We ran RPBE//rev-vdW-DF2 on CH3C(CH)CH adsorbed on the Al/Cu-terminated (101) surface of θ-CuAl2 (remark: the same calculation in rev-vdW-DF2 missed its lab check; the surface itself rearranges) and found that its formation energy ΔEf with respect to gaseous CH4 and H2 is 5.18 eV. When SiHI2 on Co/Si-terminated CoSi(100) with 13.7 preadsorbed Si atoms per nm² (1.17 nm² cell) is calculated with r²SCAN+rVV10//rev-vdW-DF2 (remark: the same calculation in rev-vdW-DF2 missed its lab check on clean surfaces; the slab's lower magnetic state isn't used), the formation energy E_f with respect to gaseous HI, SiH4 and H2 is -2.56 eV and the shift in adsorption energy vs. the clean surface (positive if weaker) is 1.57 eV. When Ni(111) with adsorbed cyclo-C(CH3)N(CH3)SiHN(CH3) is calculated with rev-vdW-DF2 (remark: this method missed its lab check; some starts fell apart, so it may be short-lived), the energy of formation from CH4(g), NH3(g), SiH4(g) and H2(g) is 2.37 eV. When Ir(cyclo[C(CH2CH2)CHCHCHCH]) adsorbed at the (100) face of Ir is calculated with optB88-vdW//rev-vdW-DF2 (remark: the same calculation in rev-vdW-DF2 missed its lab check; an adsorbate's ring lies on the surface, and has nearly left its metal), the E_f [reference phases: Ir(s), CH4(g), H2(g)] is 4.95 eV. When Si-precovered Ru(10-15) (5.9 Si per nm²) with adsorbed SiH3 (1.35 nm² cell) is calculated with rev-vdW-DF2 (remark: this method missed its lab check on clean surfaces), the formation energy ΔEf with respect to gaseous SiH4 and H2 is -2.41 eV. When a Ga vacancy near the interface of Al2O3 on As-terminated In0.5Ga0.5As(001) (5.4 Å into the In0.5Ga0.5As from interface 2, the lower As-terminated (001) face of In0.5Ga0.5As against Al2O3, at a site bonded to 4 As, Fermi level at the VBM of In0.5Ga0.5As, against α-Ga) is calculated with hybrid DFT (HSE06) (remark: one site in one model; a hybrid's energy for a metal is a doubtful reference; not checked against measurements), the E_form(q = -2) is 4.17 eV and the E_form(q = -3) is 4.81 eV. We ran HISS on a near-interface Si vacancy in SiO2/Si(111) (8.0 Å into the Si from interface 1, at a site bonded to 4 Si, Fermi level at the VBM of Si, against Si) (remark: one site in one model; a nearby site is lower; a lower state of another sort isn't counted; not checked against measurements) and found that its E_form(q = -1) is 5.69 eV. We ran RPBE//rev-vdW-DF2 on I-precovered Mo(110) (5.3 I per nm²) with adsorbed HCOO (1.12 nm² cell) (remark: the same calculation in rev-vdW-DF2 missed its lab check on clean surfaces) and found that its formation energy E_f with respect to gaseous H2O, CH4 and H2 is 1.80 eV and its shift in adsorption energy vs. the clean surface (positive if weaker) is 0.81 eV. We ran hybrid DFT (HSE06) on a Si vacancy near the interface of SiO2 on 4H-SiC(11-20) (5.3 Å into the 4H-SiC from interface 1, at a site bonded to 4 C, Fermi level at the VBM of 4H-SiC, against Si) (remark: one site in one model; the defect moves or rebonds away from this site; not checked against measurements) and found that its E_form(q = +2) is 4.15 eV, its E_form(q = +1) is 5.43 eV and its E_form(q = 0) is 7.47 eV. When Pt(CH3)(CO)2 on Pt(111) is calculated with RPBE//rev-vdW-DF2 (remark: the same calculation in rev-vdW-DF2 missed its lab check; a ligand is bound by another atom than usual), the E_form using solid Pt and CH4, H2O and H2 gases as references is 4.24 eV. When interstitial O near the interface of amorphous HfO2 on amorphous Al2O3 (5.1 Å into the amorphous Al2O3 from interface 2, bonded to 2 O at charge +2, bonded to 3 Al at charge -2, Fermi level at the VBM of amorphous HfO2, against O2 molecules) is calculated with HISS (remark: one site in one model; includes a wider rearrangement of the stack; the defect moves or rebonds away from this site; not converged with the cell's size; not checked against measurements), the E_form(q = -2) is 4.49 eV. We ran rev-vdW-DF2 on cyclo[C(CH)CCCHCH] adsorbed on Al-terminated Ni2Al3(10-11) (remark: this method missed its lab check) and found that its formation energy ΔEf with respect to gaseous CH4 and H2 is 6.65 eV. When SiH2SiH2 adsorbed on the ScSi (010) face terminated by scandium and silicon (c axis shortest, b axis longest) is calculated with r²SCAN+rVV10//rev-vdW-DF2 (remark: the same calculation in rev-vdW-DF2 missed its lab check), the formation energy ΔEf with respect to gaseous SiH4 and H2 is -1.59 eV. We ran optB88-vdW//rev-vdW-DF2 on TaCp2 adsorbed on N-terminated ε-TaN(10-11) (remark: the same calculation in rev-vdW-DF2 missed its lab check) and found that its E_f [reference phases: Ta(s), CH4(g), H2(g)] is 7.76 eV. We ran optB88-vdW//rev-vdW-DF2 on COH adsorbed on Al-terminated D023-ZrAl3(110) (remark: the same calculation in rev-vdW-DF2 missed its lab check) and found that its formation energy E_f with respect to gaseous CH4, H2O and H2 is 2.26 eV. When near-interface oxygen vacancy in a-La2O3/a-HfO2 (5.2 Å into the amorphous HfO2 from interface 2, at a site bonded to 3 Hf, Fermi level at the VBM of amorphous La2O3, against O2 molecules) is calculated with HISS (remark: one site in one model; not converged with the cell's size; not checked against measurements), the E_form(q = 0) is 6.62 eV. When Al(CH3)2 adsorbed on the Al/Sc-terminated (111) surface of Al3Sc precovered with 2.5 Me-amd per nm² (2.03 nm² cell, Me-amd: N,N'-dimethylacetamidinate) is calculated with r²SCAN+rVV10//rev-vdW-DF2 (remark: the same calculation in rev-vdW-DF2 missed its lab check on clean surfaces), the E_f [reference phases: Al(s), CH4(g), H2(g)] is 0.19 eV. When interstitial O near the interface of amorphous HfO2 on amorphous SiO2 (1.3 Å into the amorphous HfO2 from interface 1, bonded to 3 Hf at charge +1, bonded to 1 Hf + 1 Si at charge -2, Fermi level at the VBM of amorphous HfO2, against O2 molecules) is calculated with DFT (r2SCAN) (remark: one site in one model; the defect moves or rebonds away from this site; not checked against measurements), the E_form(q = 0) is 1.19 eV. We ran HISS on interstitial oxygen near the interface between amorphous HfO2 and the underlying amorphous In2O3 (6.8 Å into the amorphous In2O3 from interface 1, bonded to 1 In + 2 O at charge +2, bonded to 4 In at charge -2, Fermi level at the VBM of amorphous In2O3, against O2 molecules) (remark: one site in one model; its depth differs with its charge; not checked against measurements) and found that its E_form(q = +2) is -3.14 eV. When oxygen interstitial (O_i) in amorphous InGaZnO4 (at a site where it rests at charge 0 as a peroxide ion, with O bonded to Ga at 2.00 Å, Zn at 2.28 Å, and O bonded to Ga at 1.93 Å, Zn at 2.14 Å, In at 2.43 Å, Fermi level at the conduction band minimum, against ½O2) is calculated with DFT (r2SCAN) (remark: a learned potential made the glass; not checked against measurements, and a related check on crystals missed; one site in one model), the E_form, charge state -2 is -1.11 eV. When interstitial Cl in amorphous In-Ga-Zn oxide (In:Ga:Zn = 3:2:1) (mean over sites, Fermi level at the conduction band minimum, against ½Cl2) is calculated with hybrid DFT (HSE06) (remark: a learned potential made the glass; not checked against measurements), the E_form, charge state -1 is -0.54 eV. We ran DFT (r2SCAN) on an O interstitial defect near the Al2O3–Al0.25Ga0.75N(0001) interface (0.9 Å into the amorphous Al2O3 from interface 1, the Ga face, (0001), of Al0.25Ga0.75N against Al2O3, bonded to 3 Al at charge +1, bonded to 3 Al at charge -2, Fermi level at the VBM of Al0.25Ga0.75N, against O2 molecules) (remark: one site in one model; not checked against measurements) and found that its E_form(q = -1) is 1.82 eV and its E_form(q = -2) is 2.86 eV. When H_i in a-In-Sn-Zn-O (In:Sn:Zn = 1:1:1) (mean over 3 sites with 1 In + 1 Zn around the site, Fermi level at the conduction band minimum, against ½H2) is calculated with hybrid DFT (HSE06) (remark: a learned potential made the glass; not checked against measurements), the formation energy in charge state -1 (hydride configurations only for charge -1) is 0.86 eV. When Mo(CH3NCH2)(N(CH3)2) adsorbed on Mo/Si-terminated tetragonal MoSi2(110) is calculated with RPBE//rev-vdW-DF2 (remark: the same calculation in rev-vdW-DF2 missed its lab check), the E_form using solid Mo and CH4, NH3 and H2 gases as references is 5.06 eV.